Formula & Case & Method & Remark & Initial-state O 1s core-level shift (CLS) from the mean O binding energy in the defect-free film [eV] & O 1s BE shift (initial state only, same atom, defective minus pristine) [eV] \\
\hline
non-crystalline Ga-Zn oxide of metal composition Ga:Zn = 2:1 & O atom (bonded to 3 Ga; 2.90 Å from the defect) at interstitial H (charge -1; as H on metal; nearest metals Ga at 1.5 Å, Ga at 2.5 Å, Ga at 2.8 Å, Ga at 3.0 Å and Ga at 3.1 Å) & DFT (r2SCAN) & not checked against measurements; a learned potential made the glass; usually not the lowest form at this charge; without the cell's charged background, about 0.2 eV higher per unit of positive charge; with the core hole its sign may differ & 0.59 & 0.10 \\
amorphous In-Ga oxide (In:Ga = 1:2) & O atom (bonded to 1 In and 2 Ga; 3.98 Å from the defect) at interstitial H (charge -1; as a hydroxyl; nearest metals Ga at 2.4 Å, In at 2.6 Å, Ga at 2.7 Å, Ga at 2.8 Å and Ga at 3.1 Å) & DFT (r2SCAN) & not checked against measurements; a learned potential made the glass; metals trap two of the electrons, and in HSE06 such forms are almost never as stable as charge +1; includes a lasting rearrangement of the glass; without the cell's charged background, about 0.2 eV higher per unit of positive charge; with the core hole its sign may differ & 0.11 & -0.01 \\